{"compound": "O vacancy with added H and Cl near the interface of SiO2 on Si(001) (model 2)", "system": "0.8 Å into the Si from interface 1", "method": "TASK", "remark": "one site in one model; one charge is only metastable; the same calculation in HSE06 missed its lab check", "trap energy E_T − E_V for the +2/+1 transition, referenced to the Si valence band [eV]": -0.01, "trap energy E_T − E_V for the +2/0 transition, referenced to the Si valence band [eV]": -0.75, "trap energy E_T − E_V for the +1/0 transition, referenced to the Si valence band [eV]": -1.48}